DFT results

According to HISS, N on O's site in amorphous InGaZnO4 of low density (4.75 g/cm³) (at an O site originally bonded to Zn at 2.06 Å, In at 2.07 Å, In at 2.09 Å, Fermi level at the conduction band minimum, against ½N2 and ½O2) (remark: a learned potential made the glass; not checked against measurements, and a related check on crystals missed; one site in one model) has a formation energy of the defect in the +1 charge state of 5.85 eV and a formation energy of the defect in the -1 charge state of 3.42 eV. According to rev-vdW-DF2, Mo(N(CH3)2) adsorbed on Mo(110) precovered with 10.7 O per nm² (1.12 nm² cell) (remark: this method missed its lab check on clean surfaces; the layer rearranges into a higher form than its reference, and a lower one may exist; the layer has a lower arrangement that the search missed) has a formation energy referenced to solid Mo and gas-phase CH₄, NH₃ and H₂ of 2.06 eV and a change in adsorption energy relative to the clean surface (positive = weaker binding) of 0.28 eV.